{"compound": "electron-induced fragmentation of a free Al(O2CH)2 molecule into Al(O2CH) + O2CH⁺ + 2e⁻ with the ion in a rearranged structure", "method": "CCSD(T)//ωB97X-D3(BJ)", "remark": "not checked against measurements", "thermochemical threshold energy at 0 K [eV]": 11.40}
{"compound": "wurtzite aluminium nitride", "space_group": "P63mc", "system": "substitutional Fe on the Al site, neutral defect with 5 unpaired electrons, concentration 1 × 10²⁰ cm⁻³", "method": "HSE06 (partly with r2SCAN force constants) + T-matrix and Boltzmann transport", "remark": "the same calculation in r2SCAN missed its lab check; leaves out scattering by the defect's spin or reorientation", "mean phonon-defect scattering rate from the force-constant change alone (2 THz) [ns⁻¹]": 0.064, "mean phonon-defect scattering rate from the force-constant change alone (3 THz) [ns⁻¹]": 0.30, "mean phonon-defect scattering rate from the force-constant change alone (4 THz) [ns⁻¹]": 0.88, "mean phonon-defect scattering rate from the force-constant change alone (6 THz) [ns⁻¹]": 5.4, "mean phonon-defect scattering rate from the force-constant change alone (8 THz) [ns⁻¹]": 23, "mean phonon-defect scattering rate from the force-constant change alone (12 THz) [ns⁻¹]": 13}
{"compound": "Cu diffusion along the (11-24)[1-100] symmetric tilt grain boundary in hcp Ru", "method": "RPBE", "remark": "the same calculation in r2SCAN missed its lab check", "activation energy including any defect formation (along [1-100]) [eV]": 2.57, "activation energy including any defect formation (along [22-4-3]) [eV]": 2.31, "activation energy in the easiest direction minus the bulk's [eV]": -2.13, "activation energy in the easiest direction minus the bulk's, plus the segregation energy [eV]": -2.72}
{"compound": "Al3Zr (zirconium trialuminide)", "space_group": "I4/mmm", "system": "Zr randomly substituted for Al, D0_23 structure, 12.0 defects per 100 lattice sites, i.e. 16% of the Al sublattice, static lattice, orientationally averaged", "method": "LDA + Kubo-Greenwood on PBEsol geometries", "remark": "not checked against measurements", "residual resistivity [μΩ cm]": 160, "residual resistivity per defect concentration [μΩ cm per % of sites]": 13}
{"compound": "the gas-phase dissociation AuMe3(PMe3) → AuMe2(PMe3) + CH3", "method": "PBE0-D3(BJ)//ωB97X-D3(BJ)", "remark": "not checked against measurements", "bond dissociation energy at 0 K [eV]": 2.41}
{"compound": "unsupported 5-cation-layer HfO2 (-111) slab cleaved from the monoclinic P21/c phase", "system": "with 3 adsorbed H2O per face in a 44 Å² surface unit cell", "method": "LDA on r2SCAN+rVV10 geometries", "remark": "the same calculation in r2SCAN+rVV10 missed its lab check", "surface energy (mean of both faces, relative to the crystal and free H2O at 0 K) [J/m²]": -0.40, "energy change from the bare film (per H2O taken up, negative if favorable) [eV]": -1.630}
{"compound": "Rh", "space_group": "Fm-3m", "system": "dissolved La", "method": "RPBE on r2SCAN geometries", "remark": "the same calculation in r2SCAN missed its lab check on differences between solutes", "equilibrium activation energy of diffusion by vacancies, from its most stable site [eV]": 2.52}
{"compound": "InGaZnO4 (indium gallium zinc oxide)", "space_group": "P2/m", "system": "O self-interstitial neighboring a H interstitial defect, no cation disorder, lowest-energy defect geometry at each charge", "method": "DD-r2SCAN", "remark": "not checked against measurements", "relaxation volume (charge -1, Fermi level at the valence band top) [Å³]": 12.6, "relaxation volume (charge -1, Fermi level at the conduction band bottom) [Å³]": 8.9, "slope of the formation energy with tensile biaxial strain in the (001) plane (charge -1, Fermi level at the valence band top) [meV/%]": -272, "slope of the formation energy with tensile strain under uniaxial stress along [100] (charge -1, Fermi level at the valence band top) [meV/%]": -68}
{"compound": "the gas-phase reaction TaCl4(OEt) → TaCl4(OH) + C2H4", "method": "ωB97M(2)//PBE0-D3(BJ)", "remark": "not checked against measurements", "activation enthalpy at 298 K (one step) [kJ/mol]": 189.6}
{"compound": "zinc-blende indium monoantimonide", "space_group": "F-43m", "system": "substitutional Y on the In site", "method": "r2SCAN+rVV10", "Bader charge of the Y atom (defect charge 0) [e]": 1.73}
{"compound": "gaseous InMe(NH3)", "system": "name: ammine(methyl)indium", "method": "PBE0-D3(BJ)//ωB97X-D3(BJ)", "remark": "not checked against measurements; the ion is at best metastable", "anion vertical detachment energy (the anion is in loosely held pieces) [eV]": 0.31}
{"compound": "O* on Ge(100)-(2×1) (1 SH + 1 H per dimer, all SH on the same side of the row)", "system": "coverage of 0.78 nm⁻²", "method": "r2SCAN+rVV10", "remark": "a bond of the surface opens", "net Bader charge on the adsorbate [e]": -1.25, "vacuum level shift on adsorption [eV]": 0.08, "magnitude of the adsorbate's Hirshfeld spin moment [μB]": 0.00}
{"compound": "alpha-quartz SiO2", "space_group": "P3221", "system": "C on Si's site next to interstitial O, charge +1, C1 symmetry, local vibrational mode: the highest of 2", "method": "RPBE at r2SCAN's lattice", "remark": "its lab check passed, but had no case like this", "harmonic wavenumber [cm-1]": 1475}
{"compound": "clean GaN(10-10) slab", "system": "C atom (in C2H3O2; bonded to 2 O and C) of reacted acetic acid (split into C2H3O2 (on Ga) and H (on N)), surface coverage 1.01 nm⁻²", "method": "r2SCAN ΔSCF on r2SCAN+rVV10 geometries", "remark": "not checked against measurements; other products may be lower; less sure, as electrons probably drifted into a level that the hole pulls down", "core-level C 1s binding-energy shift (relative to C bonded to 2 O and C in gaseous AcOH) [eV]": -1.63, "final-state (screening) part of the C 1s shift (relative to C bonded to 2 O and C in gaseous AcOH) [eV]": -2.70}
{"compound": "gas-phase electron-impact dissociative ionization Cu(PF3) + e⁻ → PF3⁺ + Cu + 2e⁻", "method": "ωB97M-V//ωB97X-D3(BJ)", "remark": "not checked against measurements", "thermochemical threshold energy at 0 K [eV]": 11.65}
{"compound": "β-Si3N4", "space_group": "P63/m", "system": "vacancy of N next to interstitial H, charge +1, spin 1/2, on the N site with 3 Si at a mean 1.73 Å, about Cs symmetry, nucleus: Si with 1 H at 1.54 Å and 3 N at 1.70 to 1.71 Å, 3.38 Å from the atom with the most spin", "method": "HSE06", "remark": "this charge is never the stable one", "net spin on the atom (in its Voronoi cell) [electrons]": 0.083, "net s spin on the atom (in its PAW sphere) [electrons]": 0.028, "net p spin on the atom (in its PAW sphere) [electrons]": 0.065, "net d spin on the atom (in its PAW sphere) [electrons]": 0.014}
{"compound": "amorphous In-Ga-Zn oxide (In:Ga:Zn = 1:4:1)", "system": "O atom (bonded to 3 Ga; 3.89 Å from the defect) at interstitial H (charge -1; as a hydroxyl; nearest metals Ga at 2.4 Å, Ga at 2.5 Å, Ga at 2.9 Å, In at 3.1 Å and Ga at 3.3 Å)", "method": "LAK on r2SCAN geometries", "remark": "such values missed their lab check; a learned potential made the glass; metals trap two of the electrons, and in HSE06 such forms are almost never as stable as charge +1", "quadrupole coupling C_Q of ¹⁷O [MHz]": 5.41}
{"compound": "one oxygen atom introduced into the amorphous W36Si14N50 structure", "system": "in one cell, at the most stable site, with nearby atoms Si 1.66, W 2.16, W 2.60, W 2.61 Å away", "method": "r2SCAN", "remark": "a learned potential made the glass", "vibrational frequency of O in the fixed host (lowest of three modes) [cm⁻¹]": 283, "vibrational frequency of O in the fixed host (middle of three modes) [cm⁻¹]": 454, "vibrational frequency of O in the fixed host (highest of three modes) [cm⁻¹]": 645}
{"compound": "the reaction Ir(C2H4)* → Ir* + C2H4* on Ir(111) precovered with 3.9 I per nm²", "system": "1.03 nm² cell", "method": "harmonic transition-state theory on r2SCAN+rVV10//rev-vdW-DF2", "remark": "the same calculation in rev-vdW-DF2 missed its lab check on clean surfaces' barriers; DFT didn't follow the whole path", "log10 of the forward rate constant in s⁻¹ (200 °C)": -1.0, "log10 of the forward rate constant in s⁻¹ (300 °C)": 1.3, "log10 of the forward rate constant in s⁻¹ (400 °C)": 2.9, "log10 of the backward rate constant in s⁻¹ (300 °C, per site at unit coverages)": 7.1}
{"compound": "wurtzite-structure Al0.75Sc0.25N with 16.7% of its cation sites occupied by Y", "system": "(0001) film, -1% biaxial strain, one Al28Sc12Y8N48 SQS, single-domain", "method": "LDA", "remark": "not checked against measurements", "elastic constant C11 [GPa]": 266, "elastic constant C12 [GPa]": 155, "elastic constant C13 [GPa]": 137, "elastic constant C33 [GPa]": 194, "elastic constant C44 [GPa]": 82}
{"compound": "NiAl(110) slab with one Zr atom substituted at the Ni site 0.2 Å below its Al/Ni-terminated surface", "method": "rev-vdW-DF2", "height of Zr above the clean surface's top atoms [Å]": 0.55, "displacement of Zr from the lattice site [Å]": 0.75, "distance from Zr to the nearest Al [Å]": 2.71, "distance from Zr to the nearest Ni [Å]": 2.96, "Bader charge of Zr [e]": 0.68, "largest displacement of a host atom [Å]": 0.20}
{"compound": "MoF6 + SiH2Cl2 → MoClF5 + SiH2ClF (gas-phase ligand exchange)", "method": "transition-state theory with Eckart tunneling on CCSD(T)//ωB97X-D3(BJ)", "remark": "not checked against measurements; its basis overbinds saddles with such heavy atoms, so the barrier is probably too low", "log10 of the rate constant in cm³ molecule⁻¹ s⁻¹ (100 °C, high-pressure limit)": -30.1, "log10 of the rate constant in cm³ molecule⁻¹ s⁻¹ (200 °C, high-pressure limit)": -26.8, "log10 of the rate constant in cm³ molecule⁻¹ s⁻¹ (300 °C, high-pressure limit)": -24.7, "log10 of the rate constant in cm³ molecule⁻¹ s⁻¹ (400 °C, high-pressure limit)": -23.2}
{"compound": "BN surface species on an WSi2(112) slab (tetragonal, Si-terminated)", "method": "r2SCAN+rVV10//rev-vdW-DF2", "remark": "the same calculation in rev-vdW-DF2 missed its lab check; the surface itself rearranges", "formation energy (against BH3(g), NH3(g) and H2(g)) [eV]": -0.58}
{"compound": "fluorinated monoclinic ZrO2(001), with 7.5 bridging F per nm², after adsorbing 7.5 HF per nm²", "system": "removal of one surface atom as H2O(g), 1.07 nm² cell", "method": "r2SCAN+rVV10", "remark": "not checked against measurements; a rebuilt layer, which a real surface needn't reach; an upper bound", "removal energy (at the easiest site found, with any ligands taken from the surface) [eV]": 1.14}
{"compound": "O-terminated TiN(111) with 1 ML O on the sites of the next N layer and H on 1/3 of the O atoms", "system": "reaction O-H* + AlMe2(OiPr) → O-AlMe2* + iPrOH (AlMe2(OiPr) = isopropoxodimethylaluminium), A = 0.93 nm² per cell", "method": "optB88-vdW//r2SCAN+rVV10", "remark": "not checked against measurements", "reaction energy (from the separated reactants to the adsorbed products) [eV]": -2.56, "reaction energy (from the separated reactants to the separated products) [eV]": -0.46, "reaction energy (from the separated reactants to the separated products, with the surface annealed) [eV]": -0.81, "desorption energy of the gaseous product [eV]": 2.10}
{"compound": "one nitrogen atom introduced into the amorphous Ta36Si14N50 structure", "system": "energetically preferred site, mean of the cells", "method": "r2SCAN", "remark": "a learned potential made the glass", "distance from N to the nearest host atom [Å]": 1.74, "coordination number of N": 4}
{"compound": "a-InGaZnO (In:Ga:Zn = 5:1:6)", "system": "In atom (bonded to 6 O; to 5 O without the defect; 3.48 Å from the defect) at interstitial H (charge +1; as a hydroxyl; nearest metals Zn at 2.5 Å, In at 2.6 Å, In at 2.7 Å, In at 3.1 Å and Ga at 3.2 Å)", "method": "LAK on r2SCAN geometries", "remark": "such values missed their lab check, which had only other elements; a learned potential made the glass", "quadrupole coupling C_Q of ¹¹⁵In [MHz]": -302}
{"compound": "layered hexagonal GaN (layers constrained to be planar) co-doped with 4.17% Mg on the cation sublattice and 4.17% O on the anion sublattice", "system": "zero stress, one Ga46Mg2N46O2 special quasirandom structure (SQS)", "method": "r2SCAN+rVV10", "effective coordination number of Ga": 3.6, "mean bond length of Ga [Å]": 1.938, "effective coordination number of Mg": 4.1, "mean bond length of Mg [Å]": 2.054, "effective coordination number of N": 3.6, "mean bond length of N [Å]": 1.943}
{"compound": "alpha-aluminum(III) oxide", "system": "Al monovacancy neighboring substitutional Ge on the Al site, charge -1, spin 1/2, about C1 symmetry, nucleus: Ge with 6 O at 1.84 to 1.95 Å, part of the defect, 5.46 Å from the atom with the most spin", "method": "DD-PBE0 on HSE06 geometries", "remark": "the isotropic part lacks core polarization", "isotropic ⁷³Ge hyperfine coupling a [MHz]": 0.11, "axial ⁷³Ge hyperfine coupling b (A∥ = a + 2b) [MHz]": -0.02}
{"compound": "4H-carborundum", "system": "C self-interstitial neighboring substitutional Al on the Si site, 4H polytype, quasi-cubic silicon site, 0 charge state, spin-1/2, approximately Cs symmetry", "method": "HSE06", "net spin on all the Al atoms [electrons]": 0.00, "net spin on all the C atoms [electrons]": 0.77, "net spin on all the Si atoms [electrons]": 0.23}
{"compound": "single Y atom on unsupported single-vacancy (SV) graphene, one C removed and the 3 vacancy-edge atoms exchanged for N", "method": "HSE06+rVV10 on r2SCAN+rVV10 geometries", "remark": "not checked against measurements; the highest hop lies on one face, not in the crossing; leaving the opening costs more", "barrier to pass through the sheet from where it lands [eV]": 3.46}
{"compound": "gaseous LaMeCl2⁻", "system": "doublet, anion of: dichloro(methyl)lanthanum", "method": "ωB97X-D3(BJ)", "La-C distance [Å]": 2.520, "La-Cl distance (center to ligand) [Å]": 2.682, "smallest C-La-Cl angle [degrees]": 109, "largest C-La-Cl angle [degrees]": 110, "Cl-La-Cl angle [degrees]": 116}